DFT results

Formula & Space group & System & Method & Surface energy γ [J m-2] \\
\hline
O4 Sn3 & #14 & (211) facet & r2SCAN meta-GGA & 0.6 \\